Calculated properties

formula; symmetry; method; result
indium bismuth selenide (In2BiSe); #65; PBEsol; "a 6.017 Å; unit-cell edge length b 6.048 Å; unit-cell parameter c 5.991 Å; density 7.885 g cm⁻³; mean nearest-neighbour distance 2.996 Å"
ordered GaSb0.5P0.5; #26; DD-r²SCANH; calculated smallest direct gap 0.894 eV